Within DFT (PBEsol), anatase-type zirconium dioxide is found to have a static permittivity of 15.5. In the lab, ZrO2 (phase not stated) shows a static permittivity of 25 (gate dielectric).

Within DFT (PBE), Bi2O6PbSn (R-3) is found to have a static permittivity of 55.3.

Mg2SSe3Zn2 (P3m1) ((0001) biaxial strain, ε = +1%) was studied in DFT (PBEsol), where its static permittivity equals 8.7.

Within DFT (PBEsol), ordered Sn0.2Si0.8C (P3m1) is found to have a static permittivity of 11.2.

AlBN2 (P-4m2) ((100) biaxial strain, ε = +2%) was studied in DFT (PBE), where its static permittivity equals 11.5.

Within DFT (PBE), MgZn2O3 (Imm2) (+1% biaxial strain in the (001) plane) is found to have a static permittivity of 8.6.

Within DFT (PBEsol), marcasite-type osmium diphosphide (Pnnm) (remark: doubtful) is found to have a static permittivity of 30.0.

Within DFT (PBEsol), ordered Mg0.5Zn0.5O (P4/mmm) is found to have a static permittivity of 16.1.